Calculated properties

With DFT (PBEsol), we obtain for Pb on the Al site (PbAl) in hexagonal AlCN2Ti4 in P63/mmc (25% Pb-doped) a density of states within about 0.4 eV of the Fermi energy of 0.414 states/eV per atom.
With hybrid DFT (HSE06), we obtain for Ca on the Sr site (CaSr) (12-fold site) in trigonal In3O2Sr9 in P-3m1 (1 of 18 replaced) a density of states within about 0.4 eV of the Fermi energy of 0.574 states/eV per atom.
With DFT (r2SCAN), we obtain for Ag on the Cu site (AgCu) (next to 8 Cu) in rhombohedral Cu4Pd3 in R-3 (1 of 16 replaced) (remark: doubtful) a density of states within about 0.4 eV of the Fermi energy of 0.454 states/eV per atom.
With DFT (r2SCAN), we obtain for rhombohedral BiPSc2 in R3m a density of states within about 0.4 eV of the Fermi energy of 0.658 states/eV per atom.